Calculated properties

When the reaction O(surface) + F2(g) → 2 F(surface) + 1/2 O2(g) on SnO2(110) (rutile, initially clean) following 1:2 O-to-F exchange of 0.8 O/nm² (1.29 nm² supercell) is calculated with rev-vdW-DF2//r2SCAN+rVV10 (remark: not checked against measurements; sensitive to the slab's thickness), the mean differential reaction energy over the range from zero to this coverage is -4.79 eV.